Calculated properties

Within PBE0-D3(BJ)//ωB97X-D3(BJ), the gas-phase ligand exchange VCl4 + SiH2Cl2 → VHCl3 + SiHCl3 (remark: not checked against measurements) is found to have an enthalpy change of the reaction at 298 K of 40.8 kJ/mol.